Calculated properties

RuCpEt(CO)2 adsorbed on dried amorphous SiO2, with strained, exposed Si and 1.4 free OH per nm², coverage 0.69 per nm², intact / ωB97M-V//r2SCAN+rVV10 (remark: the same calculation in r2SCAN+rVV10 missed its lab check; one small patch, and a learned potential made the glass; the surface is metastable, as it has a lower form) / binding energy to the surface (negative if bound): -0.89 eV
gold (space group Fm-3m), bound vacancy–hydrogen pair, H next to 3 Au / DFT-r2SCAN (remark: rough, from a coarse k-mesh) / relaxation volume ΔV_rel: -3.8 Å^3
subsurface interstitial S under the Si-terminated CoSi2(111) surface, 2.0 S atoms/nm², most stable site 2.58 to 5.16 Å deep / rev-vdW-DF2 (remark: metastable, as a structure with a displaced host atom lies over 1 eV lower) / frequency ν of the softest of the three localized S modes with the host held fixed: 213 cm^-1 / middle of three vibrational eigenfrequencies with only the S atom free to move: 289 cm^-1 / highest of the three S normal-mode frequencies in a rigid host: 443 cm^-1
the aqueous cleavage of the Si-O bond of Si(OH)3-OSiH3 (a cluster model of SiO2) by HF2⁻, 1 further explicit water, etchant at 1 mol/L, associative path / DLPNO-CCSD(T)/CBS//B3LYP-D4 plus ωB97M-V/SMD solvation (remark: this method missed its lab check; the change with temperature is unreliable; with so few waters the separated reactants lie too high, so the etchant seems too reactive) / log10(k_Eyring/s⁻¹) per bond at 80 °C with 1 mol/L etchant: 5.3